Formula, System, Functional, Remark, Result
non-crystalline Zr2Al2O7, "reaction Zr-O + H2O → Zr-OH + H-O of one molecule with one Zr-O bond, mean over 3 typical bonds", rev-vdW-DF2 on r2SCAN+rVV10 geometries, the same calculation in r2SCAN+rVV10 missed its lab check on reaction energies; a learned potential made the glass; the search is unsure in glasses with a metal; many such bonds gave no path; at some sites the attacked bond doesn't fully break, product-state energy with the free molecule plus empty glass as the zero of energy (negative = more stable) 1.66 eV
freestanding (111)-oriented monoclinic HfO2 (P21/c) thin film with a thickness of 5 cation layers, with 3 H2O taken up on each face per 49 Å² cell, LDA on r2SCAN+rVV10 geometries, not checked against measurements; sensitive to the arrangement of H, absolute vacuum-level difference between the two surfaces 0.00 eV
one Pd atom on free-standing monolayer 1H-MoS2 with O in place of both S atoms of one column, at the transition state for passing through, r2SCAN+rVV10, -, distance from the sheet's mid-plane 0.00 angstrom; q_Bader(Pd) -0.08 e; Hirshfeld-partitioned spin magnetization on Pd 0.00 μ_B; net magnetic moment (spin) 0 μ_B; shortest Pd-S distance 2.27 angstrom; shortest Pd-Mo distance 2.31 angstrom
"amorphous multicomponent oxide with In, Ga and Zn cations in a mole ratio of 1:3:2", "Zn atom (bonded to 4 O; 3.73 Å from the defect) at an O vacancy holding one H (charge -1; as H on metal; the missing O was bonded to 2 Ga and 1 Zn; nearest metals Zn at 1.2 Å, Ga at 1.8 Å, Ga at 2.2 Å, Zn at 3.1 Å and Zn at 3.6 Å)", HSE06 on r2SCAN geometries, "such values missed their lab check; a learned potential made the glass; metals trap two of the electrons, and in HSE06 such forms are almost never as stable as charge +1; includes a lasting rearrangement of the glass; the sign means little, as η is near 1", ⁶⁷Zn quadrupole coupling C_Q (eQV_zz/h) -23.5 MHz